At the r2SCAN level, the (11-20) surface of theta-TaN (P-6m2) (4.4 Å film) (remark: doubtful: it includes the strain energy of another functional's geometry) shows an E_surf of 3.53 J/m2.

According to r2SCAN, orthorhombic Fe2CoNiB2 (110) (#42) (slab thickness = 7.1 Å) (remark: doubtful: it includes the strain energy of another functional's geometry) has an E_surf of 2.44 J/m2.

At the AM05 level, C11b tungsten disilicide (001) (slab thickness = 15.6 Å) (remark: doubtful: it includes the strain energy of another functional's geometry) shows an E_surf of 2.97 J/m2.

According to MACE-MPA-0 (machine-learned potential), the (001) surface of Ni3In2Bi2 (C2/m) (15.7 Å film) has an E_surf of 0.56 J/m2.

At the PET-OMat-S (machine-learned potential) level, tetragonal PbSn4Se5 (110) (#139) (slab thickness = 9.0 Å) shows an E_surf of 0.18 J/m2.

At the PET-MAD-S 1.6 (machine-learned potential) level, rhombohedral Nb2WMo2 (0001) (#166) (slab thickness = 9.2 Å) shows an E_surf of 3.24 J/m2.

According to PBEsol, rock-salt hafnium nitride (001) (slab thickness = 4.5 Å) (remark: doubtful: it includes the strain energy of another functional's geometry) has an E_surf of 1.94 J/m2.

At the SevenNet-0 (machine-learned potential) level, gamma′-Cu3Al (100) (slab thickness = 8.5 Å) shows an E_surf of 1.16 J/m2.

According to RPBE, monoclinic NbVO5 (010) (#8) (slab thickness = 3.7 Å) (remark: doubtful: it includes the strain energy of another functional's geometry) has an E_surf of 0.34 J/m2.

According to MACE-MPA-0 (machine-learned potential), trigonal PdNi2 (10-10) (#164) (slab thickness = 11.4 Å) has an E_surf of 1.82 J/m2.

According to PBE, the (0001) facet of hexagonal Ag3As (silver arsenide) (#194) (slab thickness = 9.6 Å) has an E_surf of 0.58 J/m2.

According to optB86b-vdW, the (11-20) surface of millerite (NiS) (R3m) (18.8 Å film) (remark: doubtful: it includes the strain energy of another functional's geometry) has an E_surf of 0.91 J/m2.